First-principles data

Formula & Space group & Case & Functional & Result \\
\hline
Zn2PBr & R3m, no. 160 & neutral V_{Zn} center (3-fold site), 28-atom cell, from the pure elements & DFT (PBEsol) & energy of formation 2.44 eV \\
ScSbSe2Te & R3m & sheet, 1 layer & PET-OMat-S+D3(BJ) (machine-learned potential) & formation enthalpy -0.77 eV/atom \\
ordered LiZnP0.5As0.5 (11-20) & R3m, no. 160 & 6.2 Å film & HSE06 hybrid DFT & calculated energy band gap 1.36 eV \\
Sn2Pb5S4Se3 & C2, no. 5 & neutral H_{i} center, 28-atom cell & r2SCAN+rVV10 & calculated width of the largest electronic gap close to E_F 0.212 eV; calculated energy gap between occupied and unoccupied states 0.000 eV \\
ordered Ge0.5SiSn0.5C & P3m1, no. 156 & neutral V_{C} center (next to 4 Si), 24-atom cell, from the pure elements & DFT (PBEsol) & energy of formation -0.72 eV \\
Nb2TaC3 (001) & I4/mmm, no. 139 & 6.7 Å film & DFT (PBEsol) & work function φ 3.57 eV \\
ZrGeO4 (100) & Cmmm, no. 65 & 13.1 Å film & DFT (PBE) & E_vac − E_CBM 6.50 eV \\
Si5C & C2/m & As substituting for Si (site 1 of 5), 1 in 20 & DFT-LDA & average DOS within approximately ±0.4 eV of the Fermi level 0.146 states/eV per atom \\